According to r²SCAN, interstitial F in ZnRuO4 (space group P2/c) has a change of the cell's net moment with one F atom added of 1 μB.